Simulation summary

We ran HSE06+SOC on rhombohedral ordered In0.5Ga0.5O (R-3m) and found that its ratio of electrical conductivity to relaxation time at 300 K without doping is 3.2 ×10¹⁸ per Ω m s, its ratio of electrical conductivity to relaxation time at 600 K without doping is 9.9 ×10¹⁸ per Ω m s and its ratio of electrical conductivity to relaxation time at 900 K without doping is 17 ×10¹⁸ per Ω m s.

We ran HSE06+SOC on monoclinic AsSe2 (C2) and found that its ratio of electrical conductivity to relaxation time at 900 K without doping is 0.00029 ×10¹⁸ per Ω m s.

When tetragonal Cu2ZnO4 (I41/amd) is calculated with r²SCAN+SOC (remark: The undoped crystal's own electrons and holes change the coefficient by 10 μV/K or more up to 10¹⁹ per cm³ at 600 K and up to 10²⁰ at 900 K, and the second set's often at heavier doping and lower temperature too. Those values, of which some even have their sign reversed, hang on the gap, and on giving electrons and holes the same relaxation time. r2SCAN usually makes a gap too narrow. HSE06 gives these bands a gap of 2.26 eV), the ratio of electrical conductivity to relaxation time at 300 K without doping is 4e-05 ×10¹⁸ per Ω m s, the ratio of electrical conductivity to relaxation time at 600 K without doping is 0.062 ×10¹⁸ per Ω m s and the ratio of electrical conductivity to relaxation time at 900 K without doping is 0.85 ×10¹⁸ per Ω m s.

When CuGeSiP3 (Cm) is calculated with r²SCAN+SOC (remark: The undoped crystal's own electrons and holes change the coefficient by 10 μV/K or more up to 10²⁰ per cm³ at 300 K, up to 10²⁰ at 600 K and up to 10²⁰ at 900 K, and the second set's often at heavier doping and lower temperature too. Those values, of which some even have their sign reversed, hang on the overlap, and on giving electrons and holes the same relaxation time. r2SCAN can close a real gap. HSE06 gives these bands a gap of 0.37 eV), the electrical conductivity per relaxation time σ/τ of the undoped material in its most conductive direction at 300 K is 13 ×10¹⁸ per Ω m s, the electrical conductivity per relaxation time σ/τ of the undoped material in its most conductive direction at 600 K is 26 ×10¹⁸ per Ω m s, the electrical conductivity per relaxation time σ/τ of the undoped material in its most conductive direction at 900 K is 40 ×10¹⁸ per Ω m s, the σ/τ (no doping, second principal direction, T = 300 K) is 3.2 ×10¹⁸ per Ω m s, the σ/τ (no doping, second principal direction, T = 600 K) is 5.7 ×10¹⁸ per Ω m s and the σ/τ (no doping, second principal direction, T = 900 K) is 9.2 ×10¹⁸ per Ω m s.